We ran CCSD(T)//ωB97X-D3(BJ) on the gas-phase dissociative electron attachment e⁻ + nPrSH → CH3CH2CHSH⁻ + H (parent molecule: 1-propanethiol) (remark: not checked against measurements) and found that its thermodynamic threshold energy at 0 K is 3.37 eV.